Calculations on PbFe₂TiO₆ [R3, rhombohedral] (+0.5% (0001) biaxial strain) with DFT-PBEsol yield a lattice parameter along the a axis of 5.295 Å, a unit-cell parameter c of 13.98 Å, a ρ_calc of 6.792 g/cm³, an average nearest-neighbour interatomic distance of 1.992 Å, a smallest first-neighbour distance of iron of 1.926 Å and a d_max from Fe to its first coordination shell of 2.137 Å.

With DFT-PBEsol, we obtain for Fe5CoNi4 [P2/m] a lattice parameter along the a axis of 4.313 Å, a b of 2.461 Å, a unit-cell parameter c of 10.24 Å, a ρ_calc of 8.859 g/cm³, an average nearest-neighbour interatomic distance of 2.461 Å and a cell angle beta (conventional cell) of 98.69 °.

Calculations on Tm₂CoAl₂Ge₄ [Cmce, orthorhombic] with DFT-PBE yield a lattice parameter along the a axis of 5.726 Å, a b of 14.72 Å and a unit-cell parameter c of 7.566 Å.

Calculations on Bi3SbTe6 [R3m] (+1% biaxial strain in the (0001) plane) with PBE+D3(BJ) yield a lattice parameter along the a axis of 4.402 Å, a unit-cell parameter c of 59.65 Å, a ρ_calc of 7.536 g/cm³, an average nearest-neighbour interatomic distance of 3.093 Å, a smallest first-neighbour distance of tellurium of 3.028 Å and a d_max from Te to its first coordination shell of 3.247 Å.

Calculations on CoFeB [Ima2, orthorhombic] (-1.6% (001) biaxial strain) with DFT-PBEsol yield a lattice parameter along the a axis of 4.081 Å, a b of 4.896 Å, a unit-cell parameter c of 5.039 Å, a ρ_calc of 8.286 g/cm³, an average nearest-neighbour interatomic distance of 2.090 Å and a smallest first-neighbour distance of boron of 2.040 Å.

With DFT-PBE, we obtain for cubic disodium sulfide a lattice parameter along the a axis of 6.561 Å, a ρ_calc of 1.835 g/cm³, an average nearest-neighbour interatomic distance of 2.841 Å, a smallest first-neighbour distance of sodium of 2.841 Å and a d_max from Na to its first coordination shell of 2.841 Å. Experiment gives Na2S (Fm-3m) a = 6.526 Å (antifluorite) and a density of 1.856 g/cm³ (cubic, 287 K).

With DFT-PBE, we obtain for SiGeO4 [Cmmm] a lattice parameter along the a axis of 6.126 Å, a b of 6.202 Å, a unit-cell parameter c of 2.801 Å, a ρ_calc of 5.141 g/cm³, an average nearest-neighbour interatomic distance of 1.823 Å and a smallest first-neighbour distance of oxygen of 1.809 Å.

Calculations on MoP [P-6m2] (-1% biaxial strain in the (0001) plane) with DFT-PBEsol yield a lattice parameter along the a axis of 3.177 Å, a unit-cell parameter c of 3.196 Å, a ρ_calc of 7.543 g/cm³, an average nearest-neighbour interatomic distance of 2.433 Å, a smallest first-neighbour distance of molybdenum of 2.433 Å and a d_max from Mo to its first coordination shell of 2.433 Å. When unstrained MoP (P-6m2) is measured, the density is 7.5 g/cm³. When unstrained MoP (hP2, P-6m2) is measured, a = 3.23 Å.

With DFT-PBE, we obtain for Mg₂CdZnO₄ [Pm, monoclinic] a lattice parameter along the a axis of 5.390 Å, a b of 3.361 Å, a unit-cell parameter c of 5.892 Å, a ρ_calc of 4.519 g/cm³, an average nearest-neighbour interatomic distance of 2.011 Å and a cell angle beta (conventional cell) of 90.40 °.

With DFT-PBE, we obtain for Sr₂MnCoO₆ [P4/mmm, tetragonal] (-1.5% (110) biaxial strain) a lattice parameter along the a axis of 3.797 Å, a unit-cell parameter c of 7.672 Å, a ρ_calc of 5.782 g/cm³, an average nearest-neighbour interatomic distance of 2.049 Å, a smallest first-neighbour distance of oxygen of 1.897 Å and a d_max from O to its first coordination shell of 1.939 Å.

With PBE+U, we obtain for Cs₂MgNiF₆ [P4/mmm, tetragonal] a lattice parameter along the a axis of 4.244 Å and a unit-cell parameter c of 8.482 Å.

With DFT-PBEsol, we obtain for PbCdTe₂ [R-3m, rhombohedral] (-0.75% (0001) biaxial strain) a lattice parameter along the a axis of 4.372 Å, a unit-cell parameter c of 21.67 Å, a ρ_calc of 7.983 g/cm³, an average nearest-neighbour interatomic distance of 3.059 Å, a smallest first-neighbour distance of cadmium of 3.012 Å and a d_max from Cd to its first coordination shell of 3.012 Å.